r2SCAN+rVV10 run on GaSnNO4 (Pmn21) finished: computed E_gap = 1.53 eV
HSE run on Zn2NI (Pnma) finished: computed E_gap = 2.99 eV
HSE run on Nd3TiSb5 (P63/mcm, #193) (remark: 4f levels left out) finished: computed E_gap = 0.00 eV
r2SCANh run on Cr2ReO6 (P42/mnm, #136) finished: computed E_gap = 1.07 eV